| compound | space group | system | method | remark | average volume per atom [A^3/atom] |
|---|---|---|---|---|---|
| MnFeC₂O₆ | No. 148 | 1:1 superlattice | CHGNet 0.3.0 (machine-learned potential) | not the ground state | 10.5 |